First-principles data

r²SCAN predicts that C6Cs2KN6Rh (P21/c, #14) has an elastic modulus c46 of -0.6 GPa.
r²SCAN gives Al2Nb (Cmcm, #63) a ρλ figure of merit along the worst transport axis of 28.1 ×10⁻¹⁶ Ω m².
HSE06 gives Al2SnS4 (Cccm) a computed band gap of 2.65 eV.
r²SCAN gives SrLa2Rh9 (R-3m) an imaginary part of the interband dielectric function at 0.5 eV of 87, an imaginary part of the interband dielectric function at 0.75 eV of 59, an imaginary part of the interband dielectric function at 1 eV of 48, an imaginary part of the interband dielectric function at 1.25 eV of 43, an imaginary part of the interband dielectric function at 1.5 eV of 43 and an imaginary part of the interband dielectric function at 2 eV of 27.